formula & case & theory & remark & Bader atomic charge of the Cu atom taking part in the reaction, at the transition state [e] & Bader atomic charge of the O atom taking part in the reaction, at the transition state [e] & Bader atomic charge of the Hf atom taking part in the reaction, at the transition state [e] & Bader atomic charge of the C atom taking part in the reaction, at the transition state [e] \\
\hline
bare Cu(111) surface & reaction [C2H5O]* + Hf(MeCp)2Me(OMe) → Me* + [C2H5O]Hf(MeCp)2(OMe) (Hf(MeCp)2Me(OMe) = methoxo(methyl)bis(methylcyclopentadienyl)hafnium) at a full inhibitor layer of ethanol (bound by EtOH → C2H5O* + ½ H2; 4.7 per nm²), less one molecule per cell,, simulation cell cross-section 1.48 nm² & r2SCAN+rVV10 & an unconfirmed saddle & 0.11 & -1.17 & 2.34 & -0.44 \\